Relaxed structures from a DFT study of the C vacancy at the C core of the Frank partial of vacancy type in SiC (P63mc)

They can include metastable forms and reference structures, such as a clean host or a free molecule. Learned potentials proposed many of the starting structures, and made any amorphous part.

The defect in the dipole's cell (C359Si360, charge +1, net moment 1 μB), relaxed in r2SCAN:
719
Lattice="15.9459 -19.0004 0.0069 16.0182 19.0004 0.1043 0 0 12.3107" pbc="T T T"
Si 21.266 -10.873 0.047
Si 19.475 -8.429 0.049
C 14.2 -6.492 0.036
C 21.255 -8.988 0.053
C 19.483 -6.542 0.066
Si 15.986 -5.931 0.056
Si 21.238 -5.861 0.071
C 16.032 -4.06 0.083
C 21.254 -3.996 0.088
Si 17.796 -3.437 0.095
Si 12.559 -3.346 0.064
C 17.87 -1.564 0.131
C 12.686 -1.518 0.115
Si 10.978 -0.881 0.132
Si 16.131 -0.936 0.13
Si 21.356 -0.913 0.141
C 8.974 2.884 0.109
C 14.286 3.407 0.13
C 19.487 3.419 0.14
Si 10.729 3.755 0.122
Si 21.245 3.985 0.138
Si 16.027 4.055 0.129
C 10.687 5.61 0.097
Si 7.12 5.76 0.062
C 21.273 5.846 0.103
C 16.007 5.928 0.109
Si 12.458 6.378 0.101
Si 17.768 6.568 0.107
C 7.128 7.663 0.061
C 12.469 8.256 0.086
C 17.768 8.461 0.089
Si 10.662 8.688 0.078
Si 15.992 9.078 0.087
C 11.014 0.908 0.181
C 16.117 0.928 0.161
Si 9.196 1.033 0.207
Si 14.382 1.548 0.16
Si 19.534 1.549 0.202
C 21.27 0.916 0.289
C 25.26 0.459 1.349
C 8.067 -3.511 1.45
C 16.785 -16.75 1.499
C 18.618 -14.193 1.541
C 13.233 -14.041 1.514
Si 15.031 -13.489 1.529
C 9.732 -11.109 1.522
Si 13.288 -10.829 1.541
C 7.95 -8.407 1.507
Si 11.52 -8.162 1.536
C 11.526 -6.278 1.544
C 6.174 -5.711 1.499
Si 8.005 -5.36 1.488
C 2.633 -2.899 1.482
Si 4.452 -2.297 1.491
Si 24.228 -1.103 1.538
C 4.434 -0.347 1.526
Si 0.784 0.327 1.459
Si 27.186 0.529 1.489
Si 2.663 2.886 1.507
Si 20.401 -13.497 1.557
C 15.043 -11.571 1.551
C 20.4 -11.574 1.577
Si 18.606 -10.988 1.569
C 18.599 -9.091 1.583
C 13.27 -8.936 1.553
C 23.927 -8.74 1.6
Si 16.831 -8.455 1.576
Si 22.12 -8.298 1.596
C 16.846 -6.566 1.594
C 22.12 -6.432 1.607
Si 18.612 -5.934 1.606
Si 13.346 -5.84 1.576
Si 23.868 -5.706 1.599
C 18.647 -4.062 1.629
C 13.4 -3.988 1.607
C 23.845 -3.887 1.596
Si 15.185 -3.421 1.625
Si 20.397 -3.402 1.634
Si 9.868 -3.085 1.577
Si 25.499 -2.974 1.593
C 29.114 -2.933 1.575
C 30.893 -0.305 1.558
C 6.318 2.357 1.575
C 27.365 2.518 1.574
Si 29.187 3.024 1.592
Si 8.026 3.33 1.632
Si 23.875 3.794 1.578
C 8.023 5.231 1.616
C 23.931 5.64 1.591
C 13.366 5.837 1.643
C 18.637 5.928 1.649
Si 25.753 5.994 1.608
Si 9.774 6.106 1.63
Si 15.122 6.534 1.644
Si 20.412 6.501 1.64
C 9.797 7.986 1.618
Si 7.983 8.384 1.602
C 15.123 8.421 1.628
C 20.417 8.384 1.624
Si 23.994 8.704 1.613
Si 13.33 8.943 1.623
Si 18.655 9.071 1.626
C 13.322 10.842 1.606
C 18.644 10.972 1.614
Si 11.513 11.302 1.6
Si 22.199 11.382 1.614
Si 16.86 11.632 1.609
C 11.5 13.217 1.59
C 16.847 13.556 1.595
Si 13.221 14.089 1.586
Si 18.641 14.173 1.598
Si 14.974 16.755 1.57
C 15.267 -1.555 1.662
C 20.488 -1.542 1.673
C 10.014 -1.248 1.696
Si 13.538 -0.923 1.669
Si 18.729 -0.937 1.675
C 8.802 -0.243 1.73
C 13.538 0.919 1.697
C 18.689 0.927 1.73
Si 11.793 1.493 1.716
Si 16.952 1.56 1.701
C 11.664 3.311 1.666
C 16.89 3.436 1.671
C 22.089 3.356 1.682
Si 13.401 3.986 1.664
Si 18.637 4.052 1.674
C 7.481 -0.826 1.889
Si 22.164 1.511 1.868
Si 6.117 0.436 1.984
Si 7.226 -2.592 2.841
Si 24.478 1.272 2.835
C 14.039 -16.693 3.025
Si 15.869 -16.096 3.042
C 8.855 -6.008 3.043
Si 5.322 -4.96 3.031
C 5.369 -2.99 3.002
C 1.656 -0.324 3.015
Si 3.453 0.313 3.034
C 15.913 -14.172 3.067
Si 17.709 -13.548 3.083
Si 12.382 -13.304 3.056
C 17.718 -11.631 3.104
C 12.387 -11.391 3.077
Si 15.943 -10.968 3.095
Si 21.261 -10.871 3.126
Si 10.642 -10.585 3.065
C 15.937 -9.073 3.109
C 21.253 -8.987 3.131
C 10.61 -8.696 3.072
Si 14.181 -8.37 3.098
Si 19.473 -8.427 3.127
Si 24.801 -8.034 3.14
Si 8.859 -7.893 3.055
C 14.199 -6.492 3.116
C 19.482 -6.541 3.143
C 24.803 -6.165 3.137
Si 15.985 -5.93 3.134
Si 21.238 -5.861 3.148
Si 10.677 -5.605 3.091
Si 26.524 -5.265 3.135
C 10.728 -3.741 3.126
Si 22.992 -3.314 3.134
C 26.495 -3.336 3.13
Si 28.16 -2.334 3.109
C 23.155 -1.418 3.108
C 28.06 -0.271 3.053
Si 29.956 0.355 3.095
C 3.56 2.256 3.059
Si 5.356 3.008 3.096
C 24.696 3.089 3.097
Si 26.543 3.319 3.121
C 5.36 4.928 3.106
C 26.601 5.241 3.145
Si 7.111 5.77 3.143
Si 23.072 6.32 3.142
C 7.125 7.669 3.14
C 10.665 10.566 3.14
C 15.976 10.98 3.149
Si 14.176 11.552 3.143
C 14.149 13.493 3.128
C 19.536 13.507 3.136
Si 15.928 14.185 3.13
C 15.897 16.114 3.116
Si 17.711 16.749 3.119
C 16.031 -4.059 3.161
C 21.254 -3.996 3.165
Si 12.562 -3.353 3.155
Si 17.795 -3.437 3.172
C 17.867 -1.564 3.206
C 12.691 -1.524 3.217
Si 10.983 -0.901 3.244
Si 16.126 -0.937 3.206
Si 21.357 -0.913 3.218
C 16.109 0.928 3.233
Si 14.371 1.545 3.23
C 8.953 2.843 3.176
C 14.285 3.405 3.204
C 19.488 3.419 3.218
Si 10.718 3.741 3.194
Si 21.245 3.985 3.216
Si 16.026 4.053 3.205
C 10.679 5.6 3.173
C 21.273 5.846 3.181
C 16.006 5.927 3.186
Si 12.454 6.374 3.178
Si 17.767 6.567 3.185
C 23.076 8.193 3.151
C 12.467 8.252 3.164
C 17.767 8.46 3.167
Si 10.66 8.686 3.155
Si 21.32 8.942 3.162
Si 15.991 9.076 3.164
C 21.304 10.832 3.155
Si 19.541 11.58 3.15
C 10.979 0.89 3.263
Si 9.154 0.98 3.334
Si 19.535 1.549 3.279
C 21.272 0.915 3.367
Si 6.076 0.438 4.393
C 25.26 0.459 4.428
Si 7.98 -5.252 4.543
C 8.01 -3.338 4.467
C 2.622 -2.902 4.548
Si 4.442 -2.29 4.544
C 16.767 -16.749 4.587
C 18.608 -14.185 4.627
C 13.233 -14.041 4.593
Si 15.031 -13.489 4.609
C 15.044 -11.571 4.63
C 9.731 -11.108 4.601
Si 13.288 -10.828 4.62
C 13.271 -8.936 4.632
C 7.945 -8.407 4.589
Si 11.522 -8.162 4.618
C 11.53 -6.281 4.631
C 6.172 -5.685 4.569
Si 24.228 -1.103 4.616
C 4.345 -0.341 4.564
C 30.873 -0.308 4.649
Si 0.748 0.327 4.56
Si 27.186 0.528 4.57
C 6.276 2.401 4.639
Si 2.639 2.896 4.601
Si 20.387 -13.478 4.654
C 20.395 -11.563 4.663
Si 18.602 -10.983 4.65
C 18.597 -9.087 4.661
C 23.927 -8.739 4.678
Si 16.829 -8.453 4.654
Si 22.119 -8.298 4.675
C 16.845 -6.565 4.672
C 22.12 -6.431 4.685
Si 18.611 -5.933 4.684
Si 13.348 -5.841 4.658
Si 23.868 -5.707 4.677
C 18.646 -4.061 4.707
C 13.405 -3.991 4.692
C 23.846 -3.887 4.674
Si 15.187 -3.421 4.706
Si 20.397 -3.402 4.711
Si 9.827 -3.033 4.655
Si 25.5 -2.974 4.671
C 29.109 -2.935 4.655
C 15.275 -1.556 4.743
C 20.488 -1.542 4.749
C 27.365 2.517 4.653
Si 29.186 3.023 4.673
Si 8.01 3.322 4.703
C 11.664 3.31 4.734
C 16.89 3.436 4.746
Si 23.875 3.795 4.656
Si 13.401 3.985 4.737
C 8.021 5.227 4.687
C 23.931 5.641 4.67
C 13.366 5.836 4.719
C 18.637 5.928 4.726
Si 25.753 5.995 4.686
Si 9.772 6.103 4.706
Si 15.122 6.534 4.721
Si 20.412 6.501 4.718
C 9.796 7.985 4.695
Si 7.982 8.386 4.679
C 15.122 8.421 4.705
C 20.416 8.384 4.703
Si 23.993 8.706 4.694
Si 13.329 8.942 4.7
Si 18.655 9.073 4.703
C 13.321 10.841 4.684
C 18.643 10.974 4.69
Si 11.513 11.301 4.678
Si 22.205 11.4 4.689
Si 16.859 11.631 4.685
C 11.498 13.216 4.668
C 16.843 13.554 4.671
Si 13.218 14.088 4.664
Si 18.638 14.172 4.671
Si 14.965 16.752 4.653
C 9.938 -1.195 4.804
Si 13.549 -0.922 4.753
Si 18.728 -0.937 4.751
C 13.537 0.921 4.769
C 18.689 0.927 4.804
Si 11.789 1.493 4.793
Si 16.951 1.56 4.773
C 22.089 3.356 4.76
Si 18.637 4.052 4.751
Si 22.165 1.512 4.946
C 8.721 -0.088 4.97
C 7.249 -0.548 5.497
Si 7.167 -2.498 5.932
Si 24.478 1.272 5.913
C 14.037 -16.693 6.109
Si 15.866 -16.096 6.13
Si 12.381 -13.302 6.134
Si 10.638 -10.578 6.142
C 10.603 -8.686 6.15
Si 8.851 -7.863 6.122
C 8.838 -5.96 6.101
Si 5.316 -4.951 6.1
C 5.345 -2.998 6.067
C 1.675 -0.321 6.099
C 28.058 -0.272 6.137
Si 3.488 0.319 6.101
C 3.56 2.256 6.137
C 15.911 -14.171 6.15
Si 17.707 -13.547 6.169
C 17.717 -11.63 6.186
C 12.384 -11.388 6.154
Si 15.942 -10.968 6.175
Si 21.261 -10.869 6.208
C 15.937 -9.073 6.188
C 21.253 -8.985 6.211
Si 14.181 -8.37 6.178
Si 19.473 -8.427 6.205
Si 24.801 -8.034 6.218
C 14.2 -6.492 6.196
C 19.482 -6.541 6.221
C 24.803 -6.165 6.216
Si 15.985 -5.93 6.214
Si 21.238 -5.861 6.226
Si 10.667 -5.583 6.163
Si 26.524 -5.265 6.214
C 16.032 -4.06 6.241
C 21.254 -3.996 6.243
C 10.714 -3.716 6.194
Si 12.554 -3.343 6.229
Si 22.992 -3.314 6.211
C 26.495 -3.336 6.209
Si 28.16 -2.333 6.19
C 23.155 -1.418 6.185
Si 29.954 0.355 6.184
C 8.974 2.867 6.245
Si 5.362 2.982 6.167
C 24.696 3.089 6.175
Si 26.542 3.32 6.2
C 5.362 4.919 6.189
C 26.601 5.242 6.223
C 10.685 5.605 6.248
Si 7.109 5.768 6.218
Si 23.072 6.321 6.22
C 7.125 7.669 6.216
C 23.075 8.195 6.23
C 12.468 8.254 6.241
C 17.768 8.462 6.244
Si 10.661 8.687 6.232
Si 21.32 8.948 6.237
Si 15.992 9.077 6.241
C 10.665 10.567 6.218
C 21.305 10.841 6.229
C 15.976 10.981 6.227
Si 14.176 11.553 6.22
Si 19.54 11.583 6.226
C 14.15 13.494 6.206
C 19.533 13.506 6.21
Si 15.93 14.186 6.207
C 15.902 16.115 6.194
Si 17.719 16.752 6.196
Si 17.796 -3.437 6.251
C 17.871 -1.564 6.285
C 12.689 -1.515 6.291
Si 10.981 -0.876 6.319
Si 16.131 -0.937 6.284
Si 21.357 -0.913 6.295
C 16.116 0.928 6.307
Si 14.38 1.548 6.301
C 14.288 3.407 6.277
C 19.487 3.419 6.295
Si 10.728 3.748 6.266
Si 21.245 3.985 6.293
Si 16.028 4.055 6.28
C 21.273 5.846 6.259
C 16.007 5.928 6.262
Si 12.457 6.377 6.254
Si 17.768 6.568 6.261
C 11.019 0.913 6.361
C 21.27 0.915 6.444
Si 9.198 1.018 6.43
Si 19.534 1.549 6.355
Si 6.317 0.27 7.366
C 8.001 -3.311 7.546
C 25.259 0.46 7.507
C 6.17 -5.677 7.643
Si 7.972 -5.226 7.615
C 2.636 -2.899 7.626
Si 4.46 -2.303 7.605
C 4.488 -0.348 7.564
Si 0.788 0.327 7.646
Si 27.184 0.529 7.65
C 16.781 -16.75 7.671
C 18.615 -14.192 7.71
C 13.232 -14.04 7.672
Si 15.029 -13.488 7.689
Si 20.397 -13.491 7.734
C 15.042 -11.57 7.708
C 20.399 -11.57 7.745
C 9.73 -11.105 7.678
Si 18.605 -10.986 7.73
Si 13.286 -10.826 7.698
C 18.599 -9.089 7.739
C 13.267 -8.933 7.709
Si 16.831 -8.454 7.732
C 7.947 -8.392 7.661
Si 11.517 -8.154 7.693
C 16.847 -6.566 7.75
C 11.521 -6.269 7.704
Si 13.343 -5.836 7.734
Si 9.823 -3.013 7.727
Si 25.499 -2.974 7.75
C 29.115 -2.932 7.734
Si 24.227 -1.103 7.694
C 30.895 -0.306 7.734
C 6.342 2.316 7.655
C 27.364 2.518 7.732
Si 2.658 2.886 7.681
Si 23.875 3.795 7.733
C 23.931 5.641 7.747
C 11.5 13.217 7.746
C 16.847 13.557 7.748
Si 13.222 14.09 7.742
Si 18.643 14.173 7.747
Si 14.977 16.756 7.734
C 23.927 -8.739 7.756
Si 22.12 -8.297 7.753
C 22.12 -6.431 7.763
Si 18.613 -5.934 7.762
Si 23.868 -5.706 7.755
C 18.648 -4.062 7.785
C 13.397 -3.986 7.768
C 23.845 -3.887 7.752
Si 15.185 -3.42 7.783
Si 20.398 -3.402 7.789
C 15.275 -1.556 7.821
C 20.489 -1.543 7.827
Si 13.55 -0.918 7.83
Si 18.731 -0.937 7.829
C 13.57 0.924 7.847
Si 29.185 3.025 7.753
Si 8.037 3.334 7.761
C 11.68 3.325 7.809
C 16.889 3.437 7.824
C 22.089 3.356 7.837
Si 13.412 3.993 7.813
Si 18.637 4.053 7.829
C 8.026 5.235 7.76
C 13.372 5.843 7.796
C 18.637 5.929 7.804
Si 25.752 5.996 7.763
Si 9.779 6.108 7.781
Si 15.126 6.537 7.798
Si 20.412 6.503 7.795
C 9.798 7.988 7.771
Si 7.983 8.385 7.756
C 15.124 8.423 7.783
C 20.416 8.386 7.778
Si 23.994 8.714 7.768
Si 13.331 8.945 7.777
Si 18.655 9.074 7.78
C 13.322 10.844 7.762
C 18.644 10.975 7.767
Si 11.514 11.303 7.755
Si 22.205 11.409 7.764
Si 16.86 11.633 7.763
C 9.964 -1.179 7.879
C 18.689 0.927 7.882
Si 11.84 1.511 7.866
Si 16.952 1.561 7.851
Si 22.163 1.512 8.023
C 8.779 -0.073 8.083
C 7.33 -0.555 8.664
Si 7.181 -2.506 9.04
Si 24.476 1.272 8.991
C 5.361 -3.004 9.146
C 14.042 -16.692 9.186
Si 15.873 -16.095 9.207
C 15.913 -14.171 9.227
Si 17.71 -13.551 9.246
Si 12.38 -13.301 9.212
C 12.383 -11.387 9.232
Si 10.637 -10.577 9.219
C 10.601 -8.684 9.225
Si 8.849 -7.86 9.199
C 8.833 -5.949 9.177
Si 10.664 -5.575 9.24
Si 5.32 -4.953 9.176
C 1.769 -0.321 9.176
C 28.063 -0.27 9.213
Si 3.652 0.31 9.17
C 3.613 2.24 9.211
Si 5.421 2.919 9.219
C 17.717 -11.633 9.263
Si 15.942 -10.968 9.252
Si 21.265 -10.872 9.285
C 15.938 -9.074 9.264
C 21.255 -8.987 9.288
Si 14.182 -8.37 9.253
Si 19.475 -8.428 9.283
Si 24.802 -8.034 9.295
C 14.2 -6.492 9.27
C 19.483 -6.542 9.299
C 24.804 -6.164 9.293
Si 15.986 -5.931 9.289
Si 21.238 -5.861 9.304
Si 26.525 -5.264 9.292
C 16.033 -4.061 9.317
C 21.254 -3.996 9.321
C 10.701 -3.705 9.274
Si 17.797 -3.437 9.328
Si 12.55 -3.339 9.307
Si 22.992 -3.313 9.289
C 26.497 -3.334 9.286
Si 28.163 -2.331 9.267
C 23.154 -1.417 9.263
Si 29.963 0.356 9.26
C 9.007 2.909 9.31
C 24.695 3.09 9.252
Si 26.541 3.32 9.277
Si 10.749 3.768 9.341
C 5.39 4.881 9.255
C 26.6 5.242 9.3
C 10.695 5.618 9.325
Si 7.12 5.763 9.294
C 21.273 5.846 9.336
C 16.008 5.929 9.341
Si 23.072 6.321 9.295
Si 12.463 6.383 9.332
Si 17.769 6.569 9.339
C 7.128 7.666 9.294
C 23.075 8.196 9.303
C 12.471 8.258 9.319
C 17.768 8.462 9.322
Si 10.663 8.689 9.309
Si 21.321 8.948 9.313
Si 15.993 9.079 9.32
C 10.666 10.568 9.295
C 21.306 10.841 9.304
C 15.978 10.983 9.305
Si 14.178 11.555 9.298
Si 19.541 11.583 9.303
C 14.155 13.498 9.284
C 19.537 13.507 9.289
Si 15.938 14.192 9.285
C 15.921 16.122 9.274
Si 17.752 16.755 9.278
C 17.873 -1.564 9.362
C 12.691 -1.513 9.372
Si 10.985 -0.864 9.39
Si 16.135 -0.936 9.361
Si 21.356 -0.913 9.373
C 11.086 0.924 9.424
C 16.121 0.929 9.389
Si 19.533 1.549 9.434
Si 14.387 1.55 9.387
C 14.287 3.41 9.36
C 19.487 3.419 9.373
Si 21.244 3.985 9.371
Si 16.028 4.056 9.361
C 21.269 0.916 9.522
Si 9.297 1.095 9.468
Si 6.741 0.3 10.431
C 25.259 0.46 10.584
C 16.796 -16.751 10.739
C 13.232 -14.039 10.748
C 7.946 -8.403 10.734
C 6.169 -5.686 10.725
Si 7.976 -5.258 10.71
C 7.985 -3.308 10.675
C 2.667 -2.893 10.713
Si 4.514 -2.303 10.697
C 4.671 -0.37 10.701
Si 0.818 0.326 10.707
Si 27.185 0.529 10.725
C 6.421 2.308 10.74
Si 2.678 2.879 10.748
C 18.624 -14.199 10.78
Si 15.029 -13.487 10.764
Si 20.411 -13.511 10.8
C 15.042 -11.57 10.785
C 20.404 -11.582 10.816
C 9.731 -11.107 10.754
Si 18.609 -10.991 10.805
Si 13.287 -10.827 10.774
C 18.601 -9.093 10.816
C 13.269 -8.935 10.786
C 23.927 -8.74 10.833
Si 16.832 -8.456 10.809
Si 22.121 -8.297 10.83
Si 11.52 -8.159 10.767
C 16.847 -6.567 10.827
C 22.12 -6.431 10.84
C 11.527 -6.276 10.773
Si 18.612 -5.934 10.839
Si 13.347 -5.839 10.807
Si 23.869 -5.706 10.833
C 13.403 -3.989 10.838
C 23.846 -3.887 10.829
Si 9.81 -3 10.807
Si 25.499 -2.973 10.827
C 29.119 -2.93 10.81
Si 24.227 -1.103 10.771
C 30.911 -0.303 10.8
C 27.364 2.518 10.808
Si 29.186 3.025 10.828
Si 8.066 3.348 10.845
Si 23.874 3.795 10.81
C 8.04 5.241 10.841
C 23.931 5.641 10.824
Si 25.752 5.995 10.84
Si 7.985 8.384 10.834
Si 23.993 8.707 10.842
C 13.323 10.845 10.84
C 18.645 10.974 10.844
Si 11.514 11.303 10.833
Si 22.205 11.396 10.842
Si 16.862 11.635 10.841
C 11.502 13.218 10.824
C 16.854 13.561 10.827
Si 13.224 14.092 10.819
Si 18.652 14.177 10.826
Si 14.984 16.759 10.808
C 18.647 -4.062 10.862
Si 15.188 -3.42 10.857
Si 20.397 -3.402 10.867
C 15.281 -1.556 10.896
C 20.489 -1.542 10.906
C 9.883 -1.14 10.921
Si 13.559 -0.917 10.903
Si 18.73 -0.937 10.908
C 13.57 0.925 10.934
Si 16.952 1.561 10.933
C 11.672 3.325 10.899
C 16.889 3.437 10.904
C 22.088 3.357 10.915
Si 13.408 3.992 10.897
Si 18.637 4.053 10.907
C 13.37 5.843 10.876
C 18.637 5.929 10.882
Si 9.784 6.112 10.86
Si 15.125 6.537 10.877
Si 20.412 6.502 10.872
C 9.8 7.99 10.85
C 15.124 8.423 10.861
C 20.416 8.385 10.855
Si 13.332 8.945 10.856
Si 18.655 9.072 10.857
C 8.695 0.071 11.005
C 18.689 0.927 10.962
Si 11.837 1.511 10.959
Si 22.163 1.512 11.101
Si 24.477 1.272 12.068
C 8.85 -5.998 12.248
C 1.763 -0.32 12.237
Si 3.645 0.311 12.242
C 14.043 -16.692 12.258
Si 15.875 -16.095 12.274
C 15.914 -14.171 12.3
Si 17.712 -13.552 12.315
Si 12.381 -13.303 12.289
C 17.718 -11.634 12.336
C 12.385 -11.39 12.309
Si 15.943 -10.969 12.328
Si 10.64 -10.584 12.296
C 15.938 -9.074 12.342
C 10.608 -8.694 12.301
Si 14.182 -8.371 12.33
Si 8.858 -7.888 12.271
Si 10.673 -5.595 12.306
Si 5.315 -4.998 12.271
C 10.72 -3.725 12.329
C 5.354 -3.021 12.266
Si 7.2 -2.784 12.294
Si 28.162 -2.331 12.342
C 23.154 -1.418 12.341
C 28.063 -0.27 12.285
Si 29.964 0.356 12.327
C 3.615 2.239 12.28
Si 5.427 2.905 12.297
C 24.695 3.09 12.329
C 5.393 4.874 12.329
C 15.919 16.122 12.349
Si 17.748 16.757 12.349
Si 24.801 -8.034 12.373
C 24.803 -6.165 12.37
Si 26.525 -5.264 12.368
Si 22.992 -3.314 12.367
C 26.497 -3.335 12.363
Si 26.541 3.32 12.354
C 26.6 5.242 12.377
Si 23.072 6.32 12.374
C 23.076 8.194 12.381
Si 21.32 8.942 12.391
C 10.666 10.568 12.373
C 21.305 10.834 12.382
C 15.978 10.982 12.382
Si 14.178 11.555 12.376
Si 19.538 11.574 12.383
C 14.155 13.497 12.361
C 19.53 13.499 12.372
Si 15.937 14.191 12.362
